First-principles data

At the HSE06 level, Tl2RaGeTe4 (space group P-42_1c) shows a theoretical smallest valence-to-conduction band separation at the same k-point of 1.25 eV.
At the HSE06 level, the manganese aluminum oxide MnAlO3 (space group Pnma) shows a theoretical smallest valence-to-conduction band separation at the same k-point of 3.39 eV.
According to HSE06, Bi2Mn2O3Se2 (space group I4/mmm) has a theoretical smallest valence-to-conduction band separation at the same k-point of 1.78 eV, a ρ of 7.88 g/cc and an energy above the convex hull of competing phases of 106 meV/atom.
At the HSE06 level, CaCO3 (space group C222_1) shows a theoretical smallest valence-to-conduction band separation at the same k-point of 7.83 eV.
According to r2SCAN, Na3PbTi2(CN2)6 (space group P-31m) has a theoretical smallest valence-to-conduction band separation at the same k-point of 0.20 eV and a bandgap calculated with spin–orbit coupling (SOC) of 0.20 eV.
At the r²SCAN+U level, W2O3 (space group R-3c) shows a theoretical smallest valence-to-conduction band separation at the same k-point of 2.09 eV.
At the r²SCAN+U+rVV10 level, the manganese iron indium oxide MnFeIn2O6 (space group Pnma) shows a theoretical smallest valence-to-conduction band separation at the same k-point of 1.74 eV.
At the HSE06 level, CsRb2TlAt4 (space group P4/mmm) shows a theoretical smallest valence-to-conduction band separation at the same k-point of 3.14 eV.
At the HSE06 level, the rubidium hafnium tungsten oxide Rb2HfW3O12 (space group R-3m) shows a theoretical smallest valence-to-conduction band separation at the same k-point of 4.02 eV and a bandgap calculated with spin–orbit coupling (SOC) of 3.75 eV.
According to HSE06, SrLa2MnAl2O9 (space group I4/mmm) has a theoretical smallest valence-to-conduction band separation at the same k-point of 1.77 eV, a ρ of 6.33 g/cc and an energy above the convex hull of competing phases of 14 meV/atom.
According to HSE06, o′-P2O5 (space group Pnma) has a theoretical smallest valence-to-conduction band separation at the same k-point of 7.25 eV.
According to r²SCAN+U+rVV10, Li9ZnFe10Se12S8 (space group I-4) has a theoretical smallest valence-to-conduction band separation at the same k-point of 1.10 eV.
According to HSE06, the cesium cobalt bromide CsCoBr3 (space group P6_3/mmc) has a theoretical smallest valence-to-conduction band separation at the same k-point of 2.94 eV.
According to r²SCAN+U, the titanium vanadium oxide TiV2O4 (space group Cm) has a theoretical smallest valence-to-conduction band separation at the same k-point of 0.88 eV.
At the HSE06 level, the calcium manganese arsenide CaMn2As2 (space group P-3m1) shows a theoretical smallest valence-to-conduction band separation at the same k-point of 2.14 eV.
According to r2SCAN, the lanthanum aluminum oxide LaAlO3 (space group P-1) has a theoretical smallest valence-to-conduction band separation at the same k-point of 5.32 eV. Experimentally, LaAlO3 (perovskite, R-3c) has a band gap of 5.6 eV.